r2SCAN molecular dynamics gives one impact of a neutral 5 eV H atom on isolated h-BN monolayer (incident along the normal, aimed at a point 0.1 Å from the highest B atom, on a line that passes 0.10 Å from B at the top and 1.38 Å from N at the top, slab at 0 K) (remark: not checked against measurements; one trajectory, not a mean) a number of broken bonds remaining in the slab of 0.00.

r2SCAN molecular dynamics predicts that one impact of a neutral 50 eV Ar atom on β-Si₃N₄(0001) with 6.0 Si–H bonds and 6.0 NH groups per nm² (incident along the normal, on a line that passes 0.10 Å from H 0.6 Å above the top and 0.53 Å from N 0.2 Å below the top, slab at 0 K) (remark: not checked against measurements; a longer run might end differently; one trajectory, not a mean) has a number of original slab bonds still broken between the remaining atoms after relaxation of 4 and a number of new slab bonds among the atoms that stay, after relaxing of 4.

r2SCAN molecular dynamics predicts that one impact of a neutral 25 eV Ar atom on Si(111), with one Cl on each top Si atom (incident along the normal, aimed at a point 0.1 Å from the highest Si atom, on a line that passes 0.10 Å from Cl 2.1 Å above the top and 0.10 Å from Si at the top, slab at 0 K) (remark: not checked against measurements; one trajectory, not a mean) has a number of original slab bonds still broken between the remaining atoms after relaxation of 5 and a number of new slab bonds among the atoms that stay, after relaxing of 6.